formula	space group	case	functional	remark	surface energy per unit area [J/m2]	observed
Ni4RhIn	P3m1	(11-20) surface	DFT (r2SCAN)	perhaps lowered by a distortion	1.57	-
β-tellurium dioxide (610)	No. 61	-	DFT (r2SCAN)	-	0.19	-
FeMnF5 (001)	No. 51	-	r²SCAN+U	-	0.39	-
BNO4 (101)	No. 4	-	r²SCAN+rVV10	perhaps lowered by a distortion	0.12	-
AlSi3C3N (10-10)	No. 156	-	DFT (r2SCAN)	may be polar	3.03	-
lithium hexafluoroantimonate (11-20)	No. 148	-	DFT (r2SCAN)	-	0.25	-
Fe4Mn3CrTi3Zr (100)	No. 8	-	DFT (r2SCAN)	-	2.41	-
AuKSe2 (110)	No. 127	-	r²SCAN+rVV10	-	0.37	-
Ni4Co3B3 (0001)	No. 186	-	DFT (PBEsol)	-	2.75	-
ZrBe2Y2O7 (100)	No. 113	-	DFT (r2SCAN)	-	0.84	-
BaSbTe3 (010)	No. 19	-	DFT (r2SCAN)	-	0.30	-
SnIn2Se (11-26)	No. 160	-	r²SCAN+rVV10	-	0.35	-
BiAgMgAcAs (01-13)	No. 156	-	r²SCAN+rVV10	-	0.76	-
BiCdNa (010)	No. 62	-	r²SCAN+rVV10	-	0.48	-
NiFe3 (331)	No. 225	-	DFT (r2SCAN)	-	2.50	-
Al7Co2Fe5 (20-1)	No. 10	-	DFT (r2SCAN)	-	2.26	-
ordered Mg0.5Cd0.5O (100)	No. 141	-	DFT (r2SCAN)	-	0.81	-
Ni2AcGe (10-14)	No. 166	nonmagnetic calculation	DFT (r2SCAN)	-	1.07	-
cubic hafnium(IV) nitride (100)	-	-	DFT (r2SCAN)	may be polar	2.14	-
TeS	P3121	(10-11) surface	r²SCAN+D4	-	0.19	-
Be4P2S (101)	No. 119	-	r²SCAN+rVV10	-	0.86	-
TiHfLa3LiO9 (10-12)	No. 158	-	DFT (r2SCAN)	-	1.09	-
Co7B	Im-3m	(111) surface	DFT (r2SCAN)	perhaps lowered by a distortion	2.11	-
Cu3Co2Y (100)	No. 51	-	DFT (r2SCAN)	-	1.51	-
Pb2In2BaSb2 (01-12)	No. 166	-	DFT (r2SCAN)	-	0.34	-
ScIr3B	Pm-3m	(110) surface	DFT (r2SCAN)	-	2.33	-
zirconia (100)	No. 129	-	DFT (r2SCAN)	-	0.52	ZrO2 (monoclinic, P21/c): mean surface energy = 2.9 J/m² (surface enthalpy, hydrated surface, averaged over facets, calorimetry on nanoparticles)
Hg3BiSeS3Br (11-20)	No. 186	-	r²SCAN+rVV10	-	0.50	-
anti-Ruddlesden–Popper Ca4As2O (101)	-	-	r²SCAN+rVV10	-	0.95	-
Pb3Zr8MgC6 (0001)	No. 193	-	DFT (r2SCAN)	-	1.61	-
RhAgCs2Cl6 (111)	No. 225	-	DFT (r2SCAN)	-	0.23	-
Sn3Li2S4 (10-11)	No. 166	-	r²SCAN+rVV10	perhaps lowered by a distortion	0.19	-